Calculated properties

- O vacancy in amorphous In–Ga–O with a cation ratio In:Ga of 1:5, S7 (180-atom structural model): r²SCAN + transition-state theory (remark: a learned potential made the glass; not checked against measurements) log10 of the diffusivity's Arrhenius prefactor in cm²/s (charge +2, 100 to 400 °C) -3.1
- O vacancy in amorphous In–Zn–O with a cation ratio In:Zn of 1:1, S4 (162-atom structural model): HISS + transition-state theory with r²SCAN prefactors (remark: a learned potential made the glass; not checked against measurements) log10 of the diffusivity's Arrhenius prefactor in cm²/s (charge +2, 100 to 400 °C) -1.3